Calculated properties

Crystal & Case & Theory & Remark & Centroid of the O K-edge absorption (over 528 to 548 eV, with 1 eV broadening, calibrated to ZnO's measured peak, highest of 33 sites) [eV] & Scatter (1σ) of the centroid of the O K-edge absorption (over 33 sites) [eV] & Centroid of the O K-edge absorption (over 528 to 548 eV, with 1 eV broadening, calibrated to ZnO's measured peak, mean over the 5 sites where it's bonded to 1 In and 2 Ga) [eV] & Centroid of the O K-edge absorption (over 528 to 548 eV, with 1 eV broadening, calibrated to ZnO's measured peak, mean over the 6 sites where it's bonded to 1 In, 2 Ga and 1 Zn) [eV] \\
\hline
amorphous In-Ga-Zn oxide (In:Ga:Zn = 1:3:2) & O atom (of those within 4 Å) whose 1s level changes most at an O vacancy (charge +2) & LAK with a full core hole on r2SCAN geometries & such values missed their lab check; a learned potential made the glass; some sites include a lasting rearrangement of the glass & 539.06 & 0.24 & 538.49 & 538.50 \\